r2SCAN+rVV10 gives La2PdSe3 (Pnma) an energy above hull of 46 meV/atom, a cohesive energy of 5.42 eV/atom and a density of 6.94 g/cm³.